{"formula": "germanium monoselenide", "sg": "I4/m, #87", "xc": "r²SCAN+rVV10", "min. optical phonon freq. at Γ (imag. as negative) [cm⁻¹]": 29.91}
{"formula": "B₃AlSb₄", "sg": "Pm, #6", "xc": "hybrid DFT (HSE06)", "calculated smallest valence-to-conduction band gap at the same k-point [eV]": 0.704}